DFT results

Crystal, Space group, Case, Theory, Calculated lowest direct band-gap energy E_dir [eV]
Sr₂ScO₃F (1 0 0), P4/nmm, 6.0 Å thick film, r2SCAN+D3(BJ)-ATM, 3.321
NaCd₂InS₄ (1 0 0), I4̄2m, 9.0 Å thick film, HISS, 2.871